Computed values

When In2Se3 (P61) is measured, the band gap is 1.81 eV (γ). With HSE06 hybrid DFT, we obtain for gamma-In2Se3 (P6_1, no. 169) a theoretical direct gap Eg^dir of 1.95 eV and a theoretical band-gap energy (incl. SOC) of 1.86 eV.
With r2SCANh, we obtain for triclinic PdIn14Ge6S28 (P-1, no. 2) a theoretical direct gap Eg^dir of 1.72 eV, a theoretical density of 4.49 g/cm³ and a signed distance to the hull of all other phases (positive above) of 104 meV atom⁻¹.
Calculations on CdSc2Se4 (Fd-3m) with HSE06 hybrid DFT yield a theoretical direct gap Eg^dir of 1.37 eV and a theoretical band-gap energy (incl. SOC) of 1.22 eV.
With HSE06 hybrid DFT, we obtain for O3-type NaCrO2 a theoretical direct gap Eg^dir of 4.90 eV, a theoretical density of 4.38 g/cm³ and a signed distance to the hull of all other phases (positive above) of -182 meV atom⁻¹.
Calculations on Na2TeO3 (P21/c) with HSE06 hybrid DFT yield a theoretical direct gap Eg^dir of 4.37 eV and a theoretical band-gap energy (incl. SOC) of 4.30 eV.
With HSE06 hybrid DFT, we obtain for tetragonal CaBe2N2 (I4/mcm, no. 140) a theoretical direct gap Eg^dir of 3.79 eV.
In experiments on NiTiO3 (hexagonal, R-3), the density is 5 g/cm³ (298 K). Calculations on rhombohedral NiTiO3 (R3c, no. 161) with HSE06 hybrid DFT yield a theoretical direct gap Eg^dir of 4.20 eV, a theoretical density of 5.13 g/cm³ and a signed distance to the hull of all other phases (positive above) of 10 meV atom⁻¹.
With HSE06 hybrid DFT, we obtain for monoclinic InSnF5 (P2/c, no. 13) a theoretical direct gap Eg^dir of 4.30 eV and a theoretical band-gap energy (incl. SOC) of 4.29 eV.
As measured, MgGeP2 (sphalerite, F-43m) has a band gap of 2.0 eV. With HSE06 hybrid DFT, we obtain for chalcopyrite MgGeP2 a theoretical direct gap Eg^dir of 2.07 eV.
With HSE06 hybrid DFT, we obtain for Y2GaIrW2O12 (Pc) a theoretical direct gap Eg^dir of 2.42 eV.
Calculations on hexagonal ordered Cs0.5Rb0.5GdO2 (P-6m2, no. 187) with HSE06 hybrid DFT yield a theoretical direct gap Eg^dir of 4.49 eV and a theoretical band-gap energy (incl. SOC) of 4.40 eV.
With HSE06 hybrid DFT, we obtain for monoclinic TlTaO4 (P2/c, no. 13) a theoretical direct gap Eg^dir of 3.89 eV and a theoretical band-gap energy (incl. SOC) of 3.65 eV.
Calculations on monoclinic Bi2MnSe4 (C2/m, no. 12) with HSE06 hybrid DFT yield a theoretical direct gap Eg^dir of 1.74 eV and a theoretical band-gap energy (incl. SOC) of 1.01 eV.
Calculations on orthorhombic Cs2(NH2)I (Pnna, no. 52) with HSE06 hybrid DFT yield a theoretical direct gap Eg^dir of 3.43 eV, a theoretical band-gap energy (incl. SOC) of 3.41 eV, a theoretical density of 3.38 g/cm³ and a signed distance to the hull of all other phases (positive above) of 7 meV atom⁻¹.
In the lab, YAlO3 (Pnma) shows a density of 5.37 g/cm³ (298 K, Ce-activated). Calculations on orthorhombic YAlO3 (Pbcm, no. 57) with r2SCANh yield a theoretical direct gap Eg^dir of 6.83 eV, a theoretical density of 5.41 g/cm³ and a signed distance to the hull of all other phases (positive above) of 17 meV atom⁻¹.
With HSE06 hybrid DFT, we obtain for BaNd2In2O7 (P42/mnm) (remark: 4f levels left out) a theoretical direct gap Eg^dir of 4.06 eV.
With HSE06 hybrid DFT, we obtain for monoclinic NaMgAlP2 (P2_1/c, no. 14) a theoretical direct gap Eg^dir of 2.70 eV.
Calculations on orthorhombic SmTiO2N (Pmc2_1, no. 26) with r2SCANh (remark: 4f levels left out) yield a theoretical direct gap Eg^dir of 2.83 eV.
Calculations on Nb2MoO8 (P1) with HSE06 hybrid DFT yield a theoretical direct gap Eg^dir of 3.98 eV, a theoretical band-gap energy (incl. SOC) of 3.47 eV, a theoretical density of 4.43 g/cm³ and a signed distance to the hull of all other phases (positive above) of 10 meV atom⁻¹.
With HSE06 hybrid DFT, we obtain for orthorhombic AgCuZnSiS4 (Pna2_1, no. 33) a theoretical direct gap Eg^dir of 2.90 eV, a theoretical band-gap energy (incl. SOC) of 2.89 eV, a theoretical density of 4.15 g/cm³ and a signed distance to the hull of all other phases (positive above) of -1 meV atom⁻¹.
With HSE06 hybrid DFT, we obtain for orthorhombic IrOsSbTeSeS (Pca2_1, no. 29) a theoretical direct gap Eg^dir of 1.20 eV and a theoretical band-gap energy (incl. SOC) of 0.96 eV.
With HSE06 hybrid DFT, we obtain for tetragonal Sr3Al2O5F2 (I4/mmm, no. 139) a theoretical direct gap Eg^dir of 5.94 eV, a theoretical band-gap energy (incl. SOC) of 5.04 eV, a theoretical density of 4.84 g/cm³ and a signed distance to the hull of all other phases (positive above) of 60 meV atom⁻¹.
Calculations on monoclinic VSbO4 (C2/c, no. 15) with HSE06 hybrid DFT yield a theoretical direct gap Eg^dir of 3.06 eV.
With HSE06 hybrid DFT, we obtain for trigonal Y2In4O9 (P-3c1, no. 165) a theoretical direct gap Eg^dir of 3.83 eV.